Q: What does rev-vdW-DF2 give for the band of the O-H stretch of hydrogen-bonded OH bonded to Hf (one mode per cell) at the reacting site before the step O-Hf(C5H5)(NMe2)(OH)* + H2O → O-Hf(C5H5)(OH)2* + HNMe2 (earlier: HfCp(NMe2)3 binds at O-H and loses NMe2 as HNMe2, then H2O replaces the grafted group's NMe2 with OH, releasing HNMe2) on α-cristobalite SiO2(101) with 4.9 single silanols per nm² (1.6 nm² cell)?
A: The mean bond length ⟨r⟩ of the stretching bonds is 0.980 Å.

Task: estimate the DFT-PBEsol result for the band of the C-H stretch of CH3 bonded to N (the 5th highest in wavenumber of 6 such; one mode per cell) at the reacting site after the step Hf(NMe2)4 → Hf(NMe2)3* + NMe2* on pristine AlN(101̄0) (slab model with a cell area of 0.9 nm²) (remark: the product may have lower forms).
Answer: mean bond length ⟨r⟩ of the stretching bonds 1.116 Å

Task: estimate the r²SCAN+rVV10 result for the band of the Ru-C stretch of CH3 bonded to Ru (one mode per cell) at the reacting site after the step Pt(MeCp)Me3 → Pt(MeCp)Me2* + Me* on (2×2)-O/Ru(0001), 0.25 ML in hcp hollow sites (slab model with a cell area of 1.0 nm²) (remark: the product may have lower forms).
Answer: mean bond length ⟨r⟩ of the stretching bonds 2.141 Å and Cartesian force constant of the bonded pair projected onto the bond axis 6.8 eV/Å²

Q: What does rev-vdW-DF2 give for the band of the Hf-O stretch of OH bonded to two Hf (mixed with the bend of OH bonded to two Hf; antisymmetric Hf-O stretch of O bonded to four Hf; the higher in wavenumber of 2 such; one mode per cell) at the reacting site after the step O-HfCl3* + H2O → O-HfCl2(OH)* + HCl (earlier: HfCl4 binds at O-H and loses Cl as HCl) on hydroxylated m-HfO₂(1̄11) surface (OH coverage: 2.3 nm⁻² terminal, 2.3 nm⁻² bridging) (slab model with a cell area of 1.3 nm²) (remark: the product may have lower forms)?
A: The mean bond length ⟨r⟩ of the stretching bonds is 2.070 Å.

Task: estimate the rev-vdW-DF2 result for the band of the antisymmetric N-H stretch of NH2 bonded to Si (one mode per cell) at the reacting site after the step N-H* + HfBr4 → N-HfBr3* + HBr on β-Si3N4(0001) with 6.0 NH2 and 6.0 NH per nm² (1.5 nm² cell) (remark: the product may have lower forms).
Answer: mean bond length ⟨r⟩ of the stretching bonds 1.021 Å

Q: What does rev-vdW-DF2 give for the band of the Ga-O stretch of OH bonded to Ga (one mode per cell) at the reacting site before the step O-H* + O-SiH3* → (O)2SiH2* + H2 (earlier: SiH3(NiPr2) binds at O-H and loses NiPr2 as HNiPr2) on amorphous InGaZnO₄ slab bearing 6.9 OH per square nanometer of surface (slab model with a cell area of 1.2 nm²) (remark: one small patch, and a learned potential made the glass)?
A: The mean bond length ⟨r⟩ of the stretching bonds is 1.837 Å.

Q: What does r²SCAN+rVV10 give for the band of the Si-Cl stretch of Cl bonded to Si (mixed with the Mo-Si stretch of Si bonded to three Cl and Mo; one mode per cell) at the reacting site after the step SiCl4 → SiCl3* + Cl* on clean Mo(110) (slab model with a cell area of 1.1 nm²) (remark: the product may have lower forms)?
A: The mean bond length ⟨r⟩ of the stretching bonds is 2.063 Å, the Cartesian force constant of the bonded pair projected onto the bond axis is 13.7 eV/Å² and the fraction of the band's vibrational character from the assigned motion is 77 %.

Q: What does r²SCAN+rVV10 give for the band of the Zr-O stretch of O bonded to Hf and Zr (mixed with the antisymmetric Zr-O stretch of O bonded to Hf and three Zr; one mode per cell) at the reacting site before the step O-HfCl3* + H2O → O-HfCl2(OH)* + HCl (earlier: HfCl4 binds at O-H and loses Cl as HCl) on hydroxylated monoclinic ZrO2(-111), with 4.5 bridging OH per nm² (1.3 nm² cell)?
A: The mean bond length ⟨r⟩ of the stretching bonds is 2.011 Å and the Cartesian force constant of the bonded pair projected onto the bond axis is 10.9 eV/Å².